At the r²SCAN+rVV10 level, the reaction BCl3 → BCl2* + Cl* (dissociative adsorption) on bare β-Si3N4(0001) (1.50 nm² cell) shows a final-state B–N bond length (new bond) of 1.39 Å and a final-state Cl–Si bond length (new bond) of 2.03 Å.